With r²SCAN, we obtain for Be49C17N10 [F-43m] a calculated density of 2.55 g cm⁻³, a ΔE vs. competing phases of 41 meV per atom and a cohesive energy (E_coh) of 5.34 eV/atom.
Calculations on a neutral V vacancy in Ba3V6O17(O2) [P1] (V-rich) with r²SCAN yield an E_form of 8.8 eV.
Calculations on the (110) surface of Sc4ZrN5 [Cmmm] with r²SCAN yield a surface formation energy of 1.8 J m-2.
Calculations on CrNb4V2SiO20 [P2] with r2SCAN+rVV10 yield a cell volume per atom of 13 A^3/atom.
Calculations on monoclinic Sn4B2O11 [P2/c, monoclinic] with r²SCAN yield a calculated density of 5.73 g cm⁻³, a ΔE vs. competing phases of 68 meV per atom and a cohesive energy (E_coh) of 5.33 eV/atom.
With GGA-PBEsol, we obtain for orthorhombic PdRuSi2 [Pmma, orthorhombic] a ΔH_f of -0.5 eV/atom.
With r²SCAN, we obtain for PbO2 [Pnma] a calculated density of 9.41 g cm⁻³, a ΔE vs. competing phases of 93 meV per atom and a cohesive energy (E_coh) of 3.70 eV/atom. In experiments on PbO2 (P42/mnm), the cohesive energy is 970.7 kJ/mol (298 K). In experiments on PbO2 (phase not stated), the density is 9375 kg/m³ (tetragonal).
Calculations on Zr3Pt3Sb4 [I-43d] with r²SCAN yield a net magnetic moment μ of 0.0 Bohr magnetons per atom.
Calculations on tetragonal TaRuO4 [I4_1md, tetragonal] with r²SCAN yield a ΔH_f of -2.2 eV/atom.
Calculations on trigonal Zn2SI2 [P-3m1, trigonal] with r2SCAN+rVV10 yield a cell volume per atom of 29 A^3/atom.
With r2SCAN+rVV10, we obtain for tetragonal Hg5K16Te8 [P4/mmm, tetragonal] a net magnetic moment μ of 0.0 Bohr magnetons per atom.
Calculations on Zr5Al2C3 [R-3m] with r²SCAN yield a cell volume per atom of 17 A^3/atom.
Calculations on Bi2Al4O9 [Pbam] with HSE06 with spin-orbit coupling yield a theoretical energy band gap of 3.9 eV.
Calculations on orthorhombic Zn2Ac2O5 [Pnma, orthorhombic] with r2SCAN+U yield a compression modulus of 133 GPa.
Calculations on CuNiF6 [R-3] with r2SCAN+U+rVV10 yield a net magnetic moment μ of 0.1 Bohr magnetons per atom.
With r²SCAN, we obtain for MnGe2 [I4/mcm] a ΔH_f of 0.1 eV/atom.
Calculations on orthorhombic Cu2Ni [Immm, orthorhombic] with r²SCAN yield a ΔH_f of 0.0 eV/atom.
With r2SCAN+rVV10, we obtain for Cs3NaPt2Te6 [C2/m] a net magnetic moment μ of 0.0 Bohr magnetons per atom.
Calculations on cubic ReDyK2O6 [Fm-3m, cubic] with PBE0 yield a ΔH_f of -2.3 eV/atom.
Calculations on Ni3Sn-type lanthanum trialuminide(10-10) surface [P6_3/mmc, hexagonal] with r²SCAN yield a vacuum work function of 2.8 eV.
With r²SCAN, we obtain for tetragonal Pd16Hf5ScSi7 [P4/mmm, tetragonal] a compression modulus of 190 GPa.
Calculations on tetragonal PtIr3P2 [I4_1md, tetragonal] with GGA-PBEsol yield a net magnetic moment μ of 0.0 Bohr magnetons per atom.
With r2SCAN+rVV10, we obtain for monoclinic RbKNa2Bi2Si2O13C2 [P2, monoclinic] a theoretical energy band gap of 3.7 eV.
Calculations on orthorhombic Zr7N8 [Fmm2, orthorhombic] with DFT-LDA yield a cell volume per atom of 12 A^3/atom.
With r2SCAN+U, we obtain for rhombohedral Ti2Al6Mg6SrO20 [R-3, rhombohedral] a cell volume per atom of 10 A^3/atom.
With HSEsol, we obtain for monoclinic SnCd7Ag16Si8Se24S8 [Cm, monoclinic] a cell volume per atom of 24 A^3/atom.
With r²SCAN, we obtain for trigonal V3Ta4Ti6NaNS25 [P3, trigonal] a cell volume per atom of 22 A^3/atom.
With RPBE, we obtain for monoclinic GaFe3B(001) surface [C2/m, monoclinic] (remark: on (001), next to Fe and Ga) a dissociative adsorption barrier of gas-phase N2 (RPBE) of 2.39 eV, a dissociative chemisorption energy of N2 with fragments on neighbouring sites at the RPBE level of 0.50 eV and a RPBE transition-state energy for N2 dissociation of 2.39 eV.
Calculations on tetragonal MnTiSb [P4/nmm, tetragonal] with r²SCAN yield a calculated density of 6.41 g cm⁻³, a ΔE vs. competing phases of 25 meV per atom, a cohesive energy (E_coh) of 3.86 eV/atom and a density of states at the Fermi level of 0.62 per eV per atom.
With GGA-PBEsol, we obtain for tetragonal Nb4N5(100) surface [I4/m, tetragonal] a vacuum work function of 3.8 eV.
With r²SCAN, we obtain for orthorhombic Ni5BaGe3 [Cmcm, orthorhombic] a theoretical energy band gap of 0.0 eV.
Calculations on Ti2FeHg [P4/nmm] with r²SCAN yield a largest local moment of 1.90 μ_B, a saturation magnetization of 0.00 T and an absolute spin polarisation at the Fermi level of 0.00 %.